With PET-OMAD-S (machine-learned potential), we obtain for Pt₃O₈ (platinum oxide) (space group R3̄) (under biaxial strain of -1% in the (0001) plane) an energy relative to the unstrained cell of 2.078 meV/atom and a mean in-plane stress, positive in tension of -3.250 GPa.

Calculations on bismuth indate (space group Pna2₁) (under biaxial strain of +0.75% in the (100) plane) with PET-MAD-S 1.6 (machine-learned potential) yield an energy relative to the unstrained cell of 0.643 meV/atom and a mean in-plane stress, positive in tension of 0.964 GPa.

Calculations on HfZrTiNi4As3P (space group Pm) (-1% biaxial strain in the (001) plane) with DFT-PBEsol yield an energy relative to the unstrained cell of 2.798 meV/atom and a mean in-plane stress, positive in tension of -2.820 GPa.

Calculations on NaAgZnSnS4 (space group I-4) (+1% biaxial strain in the (100) plane) with DFT-r2SCAN yield an energy relative to the unstrained cell of 0.630 meV/atom and a mean in-plane stress, positive in tension of 0.448 GPa.

Calculations on In₃Ga₃PSb₅ (space group Pm) (+1.6% axial strain in the [001] direction) with DFT-PBEsol yield an energy relative to the unstrained cell of 1.971 meV/atom and a uniaxial stress, positive in tension of 1.353 GPa.

Calculations on intermetallic WRu₂Ni₃Al₄ (space group P4mm) (+3% axial strain in the [110] direction) with PET-OMat-S (machine-learned potential) yield an energy relative to the unstrained cell of 7.730 meV/atom and a uniaxial stress, positive in tension of 6.348 GPa.

With MS-PBEl, we obtain for Ba₂MgS₂Br₂ (space group I4/mmm) (under biaxial strain of +3.6% in the (001) plane) an energy relative to the unstrained cell of 17.18 meV/atom and a mean in-plane stress, positive in tension of 2.418 GPa.

With N12, we obtain for Cd3ZnS3Te (space group P3m1) (-2% uniaxial strain along [11-20]) an energy relative to the unstrained cell of 1.640 meV/atom and a uniaxial stress, positive in tension of -0.965 GPa.

Calculations on ordered HfTe₀.₂₅Se₀.₇₅ (space group C2) (under biaxial strain of -1.6% in the (010) plane) with PET-OMAD-S (machine-learned potential) yield an energy relative to the unstrained cell of 7.632 meV/atom and a mean in-plane stress, positive in tension of -3.877 GPa.

Calculations on antimony selenoiodide (space group Pnma) (under biaxial strain of +1.5% in the (001) plane) with DFT (LDA) yield an energy relative to the unstrained cell of 1.781 meV/atom and a mean in-plane stress, positive in tension of 0.663 GPa.

With MACE-MPA-0 (machine-learned potential), we obtain for W₃CrO₁₂ (tungsten chromium oxide) (space group Cm) ((001) biaxial strain, ε∥ = +3%, ε⊥ = 0) an energy relative to the unstrained cell of 19.88 meV/atom and a mean in-plane stress, positive in tension of 6.338 GPa.

With GFN1-xTB (tight binding), we obtain for TiMoS₄ (titanium molybdenum sulfide) (space group P6̄m2) (under biaxial strain of +2% in the (0001) plane) (remark: doubtful: it relaxed to a cell whose proportions differ from the given one's by over 8%) an energy relative to the unstrained cell of 8.165 meV/atom and a mean in-plane stress, positive in tension of 3.337 GPa.

With CHGNet 0.3.0 (machine-learned potential), we obtain for intermetallic RhCo₃ (space group P6̄m2) (+1% axial strain along [0001] at fixed cross-section) an energy relative to the unstrained cell of 1.066 meV/atom and a uniaxial stress, positive in tension of 2.750 GPa.

Calculations on PdS2O5 (space group C2/c) (+1.2% biaxial strain in the (010) plane) with r2SCAN+rVV10 yield an energy relative to the unstrained cell of 0.088 meV/atom and a mean in-plane stress, positive in tension of 0.268 GPa.

Calculations on Zn₇S₃Se₄ (space group Imm2) ((001) biaxial strain, ε∥ = +1%, ε⊥ = 0) with Stillinger-Weber (force field) yield an energy relative to the unstrained cell of 2.269 meV/atom and a mean in-plane stress, positive in tension of 1.669 GPa.

Calculations on FeNi₃S₄ (iron nickel sulfide) (space group P4̄3m) (under biaxial strain of +3% in the (001) plane) with MACE-MPA-0 (machine-learned potential) yield an energy relative to the unstrained cell of 10.17 meV/atom and a mean in-plane stress, positive in tension of 3.013 GPa.

With PET-OMat-S+D3(BJ) (machine-learned potential), we obtain for orthorhombic strontium stannate (space group Pnma) (applied [001]–[010] shear of +1.8%) an energy relative to the unstrained cell of 1.065 meV/atom and a shear stress of 1.397 GPa.

Calculations on Bi₃SbSeTe₅ (space group R3m) ((0001) biaxial strain, ε∥ = +3%, ε⊥ = 0) with GFN1-xTB (tight binding) yield an energy relative to the unstrained cell of 15.22 meV/atom and a mean in-plane stress, positive in tension of 2.582 GPa.

With PET-OMat-S (machine-learned potential), we obtain for NbW₂Ge₂Si₄ (space group Fmm2) (-0.75% axial strain in the [010] direction) an energy relative to the unstrained cell of 0.926 meV/atom and a uniaxial stress, positive in tension of -2.802 GPa.

Calculations on Ag2GeSSe2 (space group Cmc21) (+1.2% biaxial strain in the (001) plane) with DFT-r2SCAN yield an energy relative to the unstrained cell of 1.522 meV/atom and a mean in-plane stress, positive in tension of 0.873 GPa.

Calculations on ordered MnAl₁.₅Ga₁.₅ (space group C222) ((001) biaxial strain, ε∥ = +2.4%, ε⊥ = 0) with PET-OMat-S (machine-learned potential) yield an energy relative to the unstrained cell of 12.56 meV/atom and a mean in-plane stress, positive in tension of 5.370 GPa.

Calculations on Ga₄SiC₄ (space group P6₃mc) (under biaxial strain of +1.5% in the (0001) plane) with DFT-PBEsol (remark: doubtful: two programs disagree under PBEsol) yield an energy relative to the unstrained cell of 7.079 meV/atom.

Calculations on Sr2Au2PAs (space group P-6m2) (+2.4% uniaxial strain along [11-20]) with DFT-r2SCAN yield an energy relative to the unstrained cell of 5.264 meV/atom and a uniaxial stress, positive in tension of 2.945 GPa.

With DFT-r2SCAN, we obtain for Sr4AuZn3 (space group Pmm2) (-2% biaxial strain in the (001) plane) (remark: doubtful) an energy relative to the unstrained cell of 3.058 meV/atom.

With PET-OMAD-S (machine-learned potential), we obtain for Pt5Pd2Zn (space group I4/mmm) (+2.4% biaxial strain in the (100) plane) an energy relative to the unstrained cell of 8.979 meV/atom and a mean in-plane stress, positive in tension of 3.803 GPa.

With DFT (LDA), we obtain for CrCu₂ZnN (chromium copper zinc nitride) (space group P4/mmm) (under biaxial strain of -4.5% in the (001) plane) an energy relative to the unstrained cell of 54.34 meV/atom and a mean in-plane stress, positive in tension of -19.88 GPa.

With EAM (force field), we obtain for W (space group Pm-3n) (+2% uniaxial strain along [111]) an energy relative to the unstrained cell of 4.828 meV/atom and a uniaxial stress, positive in tension of 5.233 GPa.

With MEAM (force field), we obtain for Ni2Cu3 (space group Immm) (+2% biaxial strain in the (100) plane) an energy relative to the unstrained cell of 8.116 meV/atom and a mean in-plane stress, positive in tension of 5.547 GPa.

Calculations on PbCd₃S₄ (lead cadmium sulfide) (space group Pm) (under biaxial strain of +0.75% in the (001) plane) with PET-OMat-S+D3(BJ) (machine-learned potential) yield an energy relative to the unstrained cell of 0.534 meV/atom and a mean in-plane stress, positive in tension of 0.431 GPa.

Calculations on intermetallic NbAu₂ (space group P6/mmm) (under biaxial strain of +3% in the (0001) plane) with DFT-r2SCAN yield an energy relative to the unstrained cell of 37.74 meV/atom and a mean in-plane stress, positive in tension of 11.12 GPa.

With SevenNet-l3i5+D3(BJ) (machine-learned potential), we obtain for TiSn₃S₈ (titanium tin sulfide) (space group P3m1) (-2% axial strain in the [11̄00] direction) an energy relative to the unstrained cell of 3.007 meV/atom and a uniaxial stress, positive in tension of -2.222 GPa.

Calculations on ordered In₀.₇₅Ga₀.₂₅P₀.₇₅Sb₀.₂₅ (space group Cm) (+3% axial strain in the [010] direction) with DFT-PBEsol yield an energy relative to the unstrained cell of 5.505 meV/atom and a uniaxial stress, positive in tension of 2.193 GPa.